Calculated properties

extra N atom at an interstitial site in an amorphous HfO$_2$ stack between TiN(001) electrodes, O-enriched by 5.2 per nm², interface 1, 1.2 Å from the electrode's surface plane, 8.6×10¹³ /cm²; LAK (remark: one site in one model; includes another atom's leaving its site); change in the electrode's Bader electron count caused by the defect -1.29; Bader charge on N -0.95 e